Formula  Case  Functional  Remark  Intrinsic-atomic-orbital (IAO) charge of O (ground state) [e]
all-amorphous HfO$_{2}$-on-SiO$_{2}$ stack  O atom (bonded to 4 Hf at 2.15 to 2.33 Å; 2.2 Å into the amorphous HfO2 from the interface) in a stack  HSE06 hybrid DFT  one small model of the interface  -0.82